DFT results

crystal, symmetry, system, functional, calculated E_gap [eV]
Cs5KS6, Amm2, -, HSE06, 2.60
CsAuClF2 (1 0 0), C2/m, slab thickness = 9.4 Å, WC, 0.78